Calculated properties

compound, symmetry, functional, result
NbV2C2, R-3m, PBEsol, lowest optical phonon frequency at Γ (imaginary shown as negative) 171.9 cm^-1
Sr6TeS4Se, C2/m, HSE06, calculated energy band gap 2.97 eV